Calculated properties

* Mn-Pd-Zn compound Mn2PdZn in P4/mmm, +1.2% (001) biaxial strain: PBEsol (remark: not the ground state) mean density of states in a window of roughly ±0.2 eV centred on EF 0.632 states/eV per atom, average vF 4.417 10⁵ m/s, spin polarisation near the Fermi level -39.71 %, highest spin moment of any atom 3.672 Bohr magnetons